First-principles data

Calculations on Sc2O2Te [I4/mmm] with DFT-HSE06 yield a calculated band gap of 0.55 eV.

Calculations on the bismuth indium aluminum sulfide BiIn2AlS6 [C2/c] with DFT-HSE06 yield a calculated band gap of 2.15 eV.